Calculated properties

We ran DFT (r2SCAN) on CuHgTa (space group P4/nmm, #129) (fixed TaAgCu cell) and found that its density of states within about 0.2 eV of the Fermi level is 0.490 states/eV per atom.
When BiNiAu$_6$ (space group P4/mmm, #123) is calculated with DFT (LDA), the density of states within about 0.2 eV of the Fermi level is 0.395 states/eV per atom.
When Mg2ZnAl (space group Amm2) is calculated with DFT (r2SCAN), the density of states within about 0.2 eV of the Fermi level is 0.352 states/eV per atom, the mean Fermi velocity is 9.581 10⁵ m/s and the energy relative to the P63/mmc structure is -67.91 meV/atom.
When LaGa2 (space group P6/mmm) (on the lattice of CaGa2) is calculated with PBEsol+SOC, the density of states within about 0.2 eV of the Fermi level is 0.716 states/eV per atom and the mean Fermi velocity is 4.031 10⁵ m/s.
When MnNi5Ga4 (space group P4/mmm) (at 5 GPa) is calculated with PBEsol+SOC, the density of states within about 0.2 eV of the Fermi level is 0.521 states/eV per atom, the largest spin moment on one atom is 3.430 μB and the largest orbital moment on one atom, in size is 0.020 μB.
We ran DFT (r2SCAN) on Ru5Pt4 (space group I4/mmm) (+2% uniaxial strain along [110]) and found that its density of states within about 0.2 eV of the Fermi level is 0.856 states/eV per atom, its energy relative to the unstrained cell is 6.323 meV/atom and its uniaxial stress, positive in tension is 7.087 GPa.
When La5Bi4As (space group Immm) is calculated with MS-B86bl, the density of states within about 0.2 eV of the Fermi level is 0.138 states/eV per atom.
We ran DFT (LDA) on W and found that its density of states within about 0.2 eV of the Fermi level is 0.468 states/eV per atom and its mean Fermi velocity is 8.335 10⁵ m/s.
When ZnPd$_2$Ca$_2$ (space group Immm, #71) is calculated with HSE12, the density of states within about 0.2 eV of the Fermi level is 0.300 states/eV per atom.
We ran hybrid DFT (HSE06) on LiNiGa6 (space group P4/mmm) and found that its density of states within about 0.2 eV of the Fermi level is 0.222 states/eV per atom.
When TiScNa$_2$S$_4$ (space group P2/m, #10) is calculated with DFT (r2SCAN) (remark: doubtful: the cells may be in different spin or electronic states, so their differences needn't come from the stated change), the density of states within about 0.2 eV of the Fermi level is 0.379 states/eV per atom.
When PtCoTi$_6$ (space group I4/mmm, #139) (+1% (001) biaxial strain) is calculated with r2SCAN+SOC (remark: doubtful: the average over energy may be far from the value at the Fermi level itself, and can even change the other way), the density of states within about 0.2 eV of the Fermi level is 1.198 states/eV per atom.
When AlNb$_4$ (space group Fmmm, #69) is calculated with SCAN+rVV10, the density of states within about 0.2 eV of the Fermi level is 0.917 states/eV per atom.
We ran WC on Pd$_3$Rh (space group Cmmm, #65) and found that its density of states within about 0.2 eV of the Fermi level is 1.833 states/eV per atom and its mean Fermi velocity is 2.706 10⁵ m/s.
When In$_4$Au (space group I4$_1$/a, #88) is calculated with WC, the density of states within about 0.2 eV of the Fermi level is 0.405 states/eV per atom.
When Cu$_3$RhSc$_4$ (space group P4/mmm, #123) is calculated with DFT (r2SCAN), the density of states within about 0.2 eV of the Fermi level is 0.676 states/eV per atom, the shear modulus (Hill average) is 39.62 GPa, the Young's modulus (Hill average) is 105.7 GPa, the elastic constant C11 is 142.9 GPa, the elastic constant C12 is 94.60 GPa and the elastic constant C13 is 82.99 GPa.